ZrAuCu (I4mm); MACE-MPA-0 (machine-learned potential); V/N: 17.5 Å3/atom
In3 S4 (I4_1/amd), titanium-for-indium substitution (Ti_In) (4-fold site), 1 in 12; PET-OMat-S (machine-learned potential); substitutional energy: -1.21 eV
Fe2 Mn1 Ni2 Pd1, film, in (110) orientation,, about 7 Å thick (on the ordered crystal's own axes); HSE06; calculated Eg: 0.00 eV
Sc7 Te1 (Cmcm), bromine-for-tellurium substitution (Br_Te), 1 in 4; GAM (remark: doubtful: it includes the strain energy of another functional's geometry); substitutional energy: 0.38 eV
Mg2 Pd1 Pt3 Zr2 (Imm2); SevenNet-l3i5 (machine-learned potential); ΔHf: -0.92 eV per atom
ordered Ge3.5Si3.5C (Cm), neutral silicon self-interstitial (Si_i), 32-atom cell; r²SCAN; maximum host-atom displacement Δr_max: 1.749 Å
As2 Ba1 Ni1 V1 (I-4m2), copper-for-nickel substitution (Cu_Ni), 1 in 5; PBEsol; density of states within about 0.4 eV of the Fermi energy: 0.541 states/eV per atom; spin polarization near EF: 40.25 %; net magnetic moment of the simulation cell (spin only): 5.852 μ_B; largest on-site spin moment: 1.175 μ_B
RuPt (R-3m), (11-20) surface, 5.4 Å film; PBEsol; E_vac − EF: 5.02 eV